According to PET-OMat-S (machine-learned potential), Sr2LiAgIn4Sn2 (Amm2) (1 + 1 superlattice) has a V/N of 27.5 Å3/atom.